r2SCAN with HSE06 band edges run on ferroelectric orthorhombic hafnia, interstitial silicon (Si_i) finished: ε(−2/−4) − E_v = 5.03 eV, E_c − ε(−2/−4) = 1.05 eV
DFT-HSE06 run on Mg2HgCdSe4 (space group I-42m), In on Cd's site finished: ε(+1/0) − E_v = 1.96 eV, E_c − ε(+1/0) = 0.02 eV
DD-RSH-CAM run on BaCu2SnS4 (CBTS) (space group #152), nitrogen substitutional on sulfur (N_S), on the 6c site with fractional coordinates (0.11, 0.77, 0.5) finished: ε(0/−1) − E_v = 1.31 eV, E_c − ε(0/−1) = 0.90 eV
DD-RSH-CAM run on strontium calcium arsenide SrCa8As6 (space group #148), interstitial hydrogen (H_i) finished: ε(+1/−1) − E_v = 1.05 eV, E_c − ε(+1/−1) = 1.28 eV